First-principles data

| Formula | Symmetry | System | Method | Result |
|---|---|---|---|---|
| ordered Ga₀.₅Al₀.₅N | R-3m | uniaxial strain ε = +1.6% along [11-20] | r2SCAN meta-GGA | minimum optical phonon frequency ω_min at the Γ point (imaginary modes negative) 180.1 1/cm; mean κ_lat (T = 300 K) 17.66 W/m·K; lattice thermal conductivity perpendicular to the c axis at 300 K 17.41 W/m·K; κ_ph ∥ c at 300 K 18.16 W/m·K; mean phonon thermal conductivity κ_ph at 300 K, excluding phonon-isotope scattering 17.78 W/m·K |
| Ni-Pd-Ag compound NiPd₅Ag₂ | P2/m | cell parameters taken from Pd₅PtAg₂ | PET-OMat-S (machine-learned potential) | minimum optical phonon frequency ω_min at the Γ point (imaginary modes negative) 51.93 1/cm |